First-principles data

rev-vdW-DF2 predicts that H2 adsorbed on Ru(0001) precovered with 2.5 chd per nm² (1.59 nm² cell, chd: 1,3-cyclohexadiene) (remark: an adsorbed state may be short-lived) has a shortest bond from adsorbate H to surface Ru of 1.71 Å and a H-H bond length within the adsorbate of 0.95 Å.